First-principles data

zinc-blende indium phosphide [F-43m, No. 216], nearest-neighbor Be_In–N_P pair, charge +2, Cs symmetry, local vibrational mode: the 7th highest of 9 found about its light atoms, in a phonon gap by r2SCAN (remark: its lab check passed, but had no case like this) → harmonic wavenumber 242 cm-1, harmonic wavenumber (¹⁵N in place of ¹⁴N at the defect's N) 241 cm-1
reaction of SiF3(NHBH2) with H3PO4 in aqueous solution to form BH2(NH2) and SiF3(OP(O)(OH)2), purely implicit solvation in pure water, undissociated molecules at 1 M by LC-ωPBE-D3(BJ)/SMD//B3LYP-D4 (remark: checked against only a few measurements) → Gibbs energy of reaction at 25 °C -30.2 kJ/mol
cadmium sulfide [P63mc, No. 186], wurtzite phase, under uniaxial tensile stress in the [10-10] direction by r2SCAN → distance between the Cd-S neighbours that the load stretches most (at 0% tensile strain) 2.543 Å, distance between the Cd-S neighbours that the load stretches most (at 1% tensile strain) 2.547 Å, distance between the Cd-S neighbours that the load stretches most (at 2.5% tensile strain) 2.555 Å, distance between the Cd-S neighbours that the load stretches most (at 5% tensile strain) 2.569 Å, distance between the Cd-S neighbours that the load stretches most (at 7.5% tensile strain) 2.588 Å, distance between the Cd-S neighbours that the load stretches most (at 10% tensile strain) 2.611 Å
amorphous Al2O3 with 7.2 OH groups/nm², O atom (bonded to C and Hf; one of 3 alike) of intact adsorbed Hf(OEt)4, areal coverage of 0.45 per square nanometer by r2SCAN on r2SCAN+rVV10 geometries (remark: one small patch, and a learned potential made the glass; the surface is metastable, as it has a lower form; a bond of the surface opens) → Bader charge of O (ground state) -1.22 e, Bader charge of O (with the core hole, counting its charge) -0.71 e, adsorbate's gain of Bader electrons with the core hole (which overstates the charge transfer) 0.11, range of the initial-state O 1s shifts over the like atoms (highest less lowest) 0.33 eV
uncovered monoclinic HfO2 (-111), etch step *HfF + HF(g) → *HfF-F + H (on 1 O), where F is shared with Hf (HF splitting its H-F bond; once the site has reacted with 1 HF), cell area 1.31 nm² by r2SCAN+rVV10 → length of the new Hf-F bond in the product 2.26 Å
amorphous indium zinc oxide with an atomic In:Zn ratio of 2:1, O atom (neighbours In at 2.13 Å (which has 5 O), In at 2.22 Å (5 O), In at 2.25 Å (5 O), In at 2.31 Å (6 O); 2.76 Å from the defect) at an O vacancy (charge +2; the missing O was bonded to 3 In; nearest metals In at 2.2 Å, In at 2.2 Å, In at 2.8 Å, In at 3.3 Å and In at 3.6 Å), broadening width 1 eV, energies corrected to reproduce the experimental peak in ZnO by r2SCAN with a full core hole (remark: such values missed their lab check; a learned potential made the glass; includes a lasting rearrangement of the glass) → onset of the O K-edge absorption (where the cross-section reaches 0.25 Mb) 531.30 eV, centroid of the O K-edge absorption (over 528 to 548 eV) 538.04 eV, peak energy of the O K-edge absorption (1st of 3 peaks) 533.4 eV, peak energy of the O K-edge absorption (2nd of 3 peaks) 538.6 eV, peak energy of the O K-edge absorption (3rd of 3 peaks) 542.6 eV
luzonite Ga3AlAs4, Ti_Ga defect, ordered phase of the alloy by r2SCAN → distance from the Ti atom to its nearest neighbour, As (charge +1) 2.48 Å, displacement of the Ti atom from the lattice site (charge +1) 0.01 Å, distance from the Ti atom to its nearest neighbour, As (charge 0) 2.52 Å, displacement of the Ti atom from the lattice site (charge 0) 0.01 Å, distance from the Ti atom to its nearest neighbour, As (charge -1) 2.54 Å, displacement of the Ti atom from the lattice site (charge -1) 0.00 Å
substrate-free ZrO2 film 6 cation layers thick, cut parallel to the (001) plane of the antipolar Pbca crystal, hkl for a 10.1 × 5.3 × 5.1 Å cell, bare, 2 × (Zr → La) and 1 V_O per 53 Å² cell, dopants mid-slab by r2SCAN+rVV10 (remark: not checked against measurements; the doped film is only metastable) → mean effective coordination number of La 7.55, mean bond length of La 2.462 Å, mean Bader charge of La 2.15 e, shortest distance from La to La 4.87 Å, shortest distance from La to O vacancy 1.79 Å, mean change in the bond vectors far from the dopants 0.08 Å
the aqueous equilibrium [Fe(C3H4N2)(H2O)5]²⁺ + C3H4N2 ⇌ [Fe(C3H4N2)2(H2O)4]²⁺ + H2O, ligand, in any protonation state: pyrazole by ωB97M-V/SMD//B3LYP-D4 with no outer waters (remark: this method missed its lab check; the method's mean absolute error on like measurements is 9.3 log units) → log10 of the binding constant at 25 °C -0.5, standard Gibbs energy of reaction at 25 °C 2.8 kJ/mol
0.5 ML O(3-fold hollow)/Mo(110)-(2×1), N atom (in C6H14N; bonded to 2 C, and to 2 Mo of the surface) of the adsorbed product of the step SiH3(NiPr2) → SiH3* + NiPr2*, areal coverage of 0.89 per square nanometer by r2SCAN on r2SCAN+rVV10 geometries (remark: the product may have lower forms) → Bader charge of N (ground state) -1.13 e, Bader charge of N (with the core hole, counting its charge) -1.15 e, adsorbate's gain of Bader electrons with the core hole (which overstates the charge transfer) 0.61
hafnium nitride [Fm-3m, No. 225], single additional In atom, in a N site, the original N pushed off it by r2SCAN → Bader charge of In -0.82 e, magnetic moment of In 0 μB, relaxation volume 31.5 Å³, shortest In-N distance 2.02 Å, shortest In-Hf distance 2.48 Å
(Mg, Nb)-codoped t-ZrO2 (P42/nmc) with dopants on 3.12% and 6.25% of cation sites, respectively, cell and ions relaxed to zero stress, single Zr29Nb2MgO64 SQS cell by r2SCAN+rVV10 (remark: this method missed its lab check) → energy relative to the polar Pca21 phase 19.2 meV per formula unit
free-standing α-PbO2-type (Pbcn) GeO2(110) slab with 4 cation layers, planes indexed using lattice constants 4.3, 5.3, 4.8 Å, after adsorption of 3 H2O on each face of the 33 Å² cell by r2SCAN+rVV10 (remark: not checked against measurements; some molecules are loosely bound and turn easily; sensitive to the arrangement of H) → magnitude of the difference between its faces' vacuum levels 0.01 eV, change in ionisation energy from the bare film (from the bulk band edge, mean of both faces) -0.43 eV
amorphous Ga-Zn oxide (Ga:Zn = 1:1), O atom (bonded to 2 Ga; 2.80 Å from the defect) at an O vacancy with one H 2.2 Å away (charge -1; as H on metal; the missing O was bonded to 1 Ga and 3 Zn; the metals nearest to the vacant site are Ga at 1.5 Å, Zn at 1.7 Å, Zn at 1.8 Å, Zn at 2.0 Å and Ga at 3.3 Å) by LAK on r2SCAN geometries (remark: such values missed their lab check; a learned potential made the glass; metals trap two of the electrons; the sign means little, as η is near 1) → quadrupole coupling C_Q of ¹⁷O 3.92 MHz
zinc-blende gallium phosphide [F-43m, No. 216], Cl_i migration, path: the lowest for long-range travel, charge -1 by HSE06 (remark: a rival form or path lies close; not checked against measurements) → migration volume (positive if pressure raises the barrier) 1.5 Å³, slope of the migration barrier with tensile biaxial strain in the (001) plane (minimum over orientations) -14 meV/%, slope of the migration barrier with tensile biaxial strain in the (001) plane (maximum over orientations) 0 meV/%, slope of the migration barrier with tensile strain under uniaxial stress along [110] (minimum over orientations) -66 meV/%, slope of the migration barrier with tensile strain under uniaxial stress along [110] (maximum over orientations) 52 meV/%
wurtzite aluminum nitride, nearest-neighbor Hf_Al–Zr_Al pair, lowest-energy structure taken separately for each charge by HSE06 (remark: not checked against measurements) → change in formation energy at a hydrostatic volume change of -1.5% (charge 0) 353 meV, change in formation energy at a hydrostatic volume change of +1.5% (charge 0) -343 meV, change in formation energy at -2% biaxial strain in the (001) plane (charge 0) 1040 meV, change in formation energy at +2% biaxial strain in the (001) plane (charge 0) -1017 meV, change in formation energy at -1% strain under uniaxial stress along [100] in the most favourable orientation (charge 0) 181 meV, change in formation energy at +1% strain under uniaxial stress along [100] in the most favourable orientation (charge 0) -187 meV
alpha-quartz silica [P3221, No. 154], nearest-neighbor S_O–Sn_Si pair, total spin moment of 1 μB in the +3 charge state and 0 μB in the +2 charge state, with a metastable structure in the +3 charge state by r2SCAN (remark: it has rearranged away from the named sites; one charge is never the lowest (negative U); an unsure charge correction; one charge would lose its carrier to a band; such barriers missed their lab check, and real ones can be far lower) → classical capture barrier from the configuration-coordinate curves (hole capture at charge +2) 0.65 eV
the reaction Al(CH3CH(CH2)CH3)(EtCp)* → Al(EtCp)* + CH3CH(CH2)CH3* on Al-terminated RuAl(100) by optB88-vdW//rev-vdW-DF2 (remark: this method puts whole depositions too far uphill) → reaction energy (each species adsorbed separately) 0.42 eV
pristine (110) facet of Cu, ordered monolayer of the carboxylic acid C9H18O2 (R-COOH → RCOO* + ½ H2, R = octyl), 1-molecule cell, 3.72 molecules/nm² by BEEF-vdW on rev-vdW-DF2 geometries (remark: this kind of calculation missed its lab check; such changes were mostly too negative; a thicker slab binds a little more weakly) → change in work function on coating -0.13 eV
a free-standing (100) film of 6 cation layers cut from polar orthorhombic (Pca21) ZrO2, polar axis c, 1×2 cell, bare, doped with 1 Nb for Zr and 1 N for O per 51 Å² cell, dopants in the second cation layer by one-shot HSE06 on r2SCAN+rVV10 orbitals and geometries (remark: not checked against measurements) → solution energy (taking up monoclinic NbON and giving off monoclinic ZrO2) 0.374 eV per Nb
amorphous indium zinc oxide with an atomic In:Zn ratio of 5:1, O atom (bonded to 2 In and 2 Zn; 3.74 Å from the defect) at interstitial H (charge -1; as a hydroxyl; nearest metals Zn at 2.5 Å, Zn at 2.6 Å, In at 2.7 Å, In at 2.7 Å and In at 2.8 Å) by r2SCAN (remark: such values missed their lab check; a learned potential made the glass; it may ionize in a larger cell; metals trap two of the electrons, and in HSE06 such forms are almost never as stable as charge +1) → quadrupole coupling C_Q of ¹⁷O 1.31 MHz, field-gradient asymmetry η 0.36
diamond cubic Si [Fd-3m], Ge on Si's site next to S on Si's site, net spin 1 μB at charge +1 and 0 μB at charge 0 by DD-r2SCAN (remark: such values missed their lab check) → vertical emission energy if radiative (electron capture at charge +1) 0.18 eV, vertical photoionization energy (electron release from charge 0) 0.27 eV, vertical emission energy if radiative (hole capture at charge 0) 0.88 eV, vertical photoionization energy (hole release from charge +1) 0.97 eV
a bilayer of PtSSe (Se-Pt-S from the bottom) on HfS2 sliding from AbC AbC to AbC BcA stacking, sites lettered from the bottom, anions in capitals, strained to a common lattice by HSE06-D3(BJ) on r2SCAN+rVV10 geometries (remark: not checked against measurements) → change in the electrostatic potential step (vacuum above minus below) 48.4 mV, switchable 2D polarization (half the magnitude of the change in the vertical dipole per area) 0.214 pC/m
Ru-for-Ni substitution at the (011) twin boundary of MnP-structure NiSi, with 1.51 solute atoms per square nanometre by PBEsol + Landauer transport (remark: the same calculation in r2SCAN missed its lab check on pure metals' clean boundaries; may not be converged) → specific resistance added to the clean boundary's 0.17 fΩ m², specific resistance 1.95 fΩ m², mean electron reflection probability 52.7 %, Landauer conductance per area 0.2700 ×10¹⁵ S/m²